Simulation summary

Within MACE-MPA-0 (machine-learned potential), the La(Sr) defect in Sr₂CaInN [P4/mmm] (1 in 16) is found to have a ΔE_sub of -1.4 eV.